Sc2GaAlO6 [P-6m2], +1.5% biaxial strain in the (10-10) plane, other dimensions held
functional: DFT (LDA)
calculated energy band gap: 2.86 eV

hafnium silicate [Cmmm]
functional: GW (G0W0@PBEsol)
calculated energy band gap: 3.68 eV
experimental value: HfSiO4 (amorphous): band gap 6.0 eV